First-principles data

Compound & Symmetry & Method & Result \\
\hline
orthorhombic RbCoPu2S4 (rubidium cobalt plutonium sulfide) & Cmcm, #63 & HSE & computed minimum direct energy gap 0.70 eV \\
Cs2KIn3F12 & R-3m & r²SCAN & computed minimum direct energy gap 5.48 eV \\
monoclinic YPuO5 (yttrium plutonium oxide) & C2/c, #15 & HSE & computed minimum direct energy gap 3.02 eV \\
BaLu2O4 & Pnma & HSE & computed minimum direct energy gap 4.69 eV; computed band gap with SOC 4.67 eV; computed E_g^dir (with SOC) 4.67 eV \\
triclinic Fe2Ti3NbP6O24 & P1, #1 & HSE & computed minimum direct energy gap 1.48 eV \\
monoclinic Ba3LaNp2O9 (barium lanthanum neptunium oxide) & Cm, #8 & HSE & computed minimum direct energy gap 2.77 eV \\
hexagonal FrAcO2 (francium actinium oxide) & P6_3/mmc, #194 & HSE & computed minimum direct energy gap 4.06 eV; computed band gap with SOC 3.43 eV; computed E_g^dir (with SOC) 3.83 eV \\
monoclinic NaHgAlCl4 (sodium mercury aluminum chloride) & P2_1/m, #11 & HSE & computed minimum direct energy gap 4.08 eV; computed band gap with SOC 4.04 eV; computed E_g^dir (with SOC) 4.05 eV \\
orthorhombic FrPdF5 (francium palladium fluoride) & Imma, #74 & HSE & computed minimum direct energy gap 2.08 eV; computed band gap with SOC 2.07 eV; computed E_g^dir (with SOC) 2.08 eV \\
triclinic C22H20N2O3 & P1, #1 & HSE & computed minimum direct energy gap 3.16 eV; computed band gap with SOC 3.16 eV \\
trigonal Ba2BrF3 & P-3m1, #164 & HSE & computed minimum direct energy gap 6.70 eV; computed band gap with SOC 6.53 eV; computed E_g^dir (with SOC) 6.53 eV \\
tetragonal ordered Zr0.75Ti0.25O2 & I-42m, #121 & GW (G₀W₀@r2SCAN) & computed minimum direct energy gap 5.57 eV; quasiparticle weight at the valence band maximum 0.76; QP weight at the CBM 0.75; computed band gap with SOC 5.52 eV; computed E_g^dir (with SOC) 5.57 eV \\
triclinic C10H10N2O8S2Zn & P-1, #2 & HSE & computed minimum direct energy gap 3.91 eV; computed band gap with SOC 3.91 eV \\
orthorhombic Ba2YAlTe5 (barium yttrium aluminum telluride) & Cmc2_1, #36 & HSE & computed minimum direct energy gap 1.75 eV; computed band gap with SOC 1.45 eV; computed E_g^dir (with SOC) 1.49 eV \\
monoclinic CsBeBr3 (cesium beryllium bromide) & C2/m, #12 & HSE & computed minimum direct energy gap 6.19 eV; computed band gap with SOC 6.09 eV \\
TlCu2HfBr8 & P-1 & HSE & computed minimum direct energy gap 0.95 eV; computed band gap with SOC 0.87 eV \\
orthorhombic BiTlSeCl2 & Cmcm, #63 & HSE & computed minimum direct energy gap 0.99 eV; computed band gap with SOC 0.00 eV \\
C33H33Fe3MoO3P3 & R3 & HSE & computed minimum direct energy gap 4.42 eV; computed band gap with SOC 4.38 eV \\
normal spinel dimagnesium titanate & Fd-3m, #227 & GW (G₀W₀@r2SCAN) & computed minimum direct energy gap 7.42 eV; quasiparticle weight at the valence band maximum 0.77; QP weight at the CBM 0.76 \\
NaAg2AlF6 & R-3 & HSE & computed minimum direct energy gap 4.70 eV; computed band gap with SOC 4.34 eV; computed E_g^dir (with SOC) 4.51 eV \\
triclinic C16H19ClFN & P-1, #2 & r2SCAN+rVV10 & computed minimum direct energy gap 4.22 eV \\
half-Heusler RuTaSb & - & HSE & computed minimum direct energy gap 2.60 eV; computed band gap with SOC 1.28 eV; computed E_g^dir (with SOC) 2.52 eV \\
monoclinic C12H12N2O4 & Cc, #9 & r2SCAN+rVV10 & computed minimum direct energy gap 3.70 eV \\
monoclinic SrGaF5 (strontium gallium fluoride) & C2/c, #15 & HSE & computed minimum direct energy gap 8.35 eV; computed band gap with SOC 8.35 eV \\